DFT results

Crystal	Case	Functional	Remark	Peak cross-section of the O K-edge absorption (the only peak) [Mb]
low-density a-InGaZnO$_4$ (ρ = 5.53 g/cm³)	O atom (of a hydroxyl; neighbours Ga at 1.86 Å (which has 4 O), Ga at 1.90 Å (4 O); H at 1.033 Å; 1.03 Å from the defect) at interstitial H (charge +1; as a hydroxyl; nearest metals Ga at 2.3 Å, Ga at 2.3 Å, Zn at 2.5 Å, In at 2.9 Å and In at 3.0 Å), 1 eV broadening, energy scale calibrated to ZnO's measured peak	r2SCAN with a full core hole	not checked against measurements; a learned potential made the glass; includes a lasting rearrangement of the glass	1.40